At the DFT-r2SCAN level, monoclinic Al₂GaB₂P₂N₃ in Cm (remark: doubtful: the cell and its end members may not have kept one structure) shows an enthalpy of mixing ΔH_mix from the Imm2 end members GaAl₂B₂N₅ and GaAl₂B₂P₅ of 310.4 meV/atom.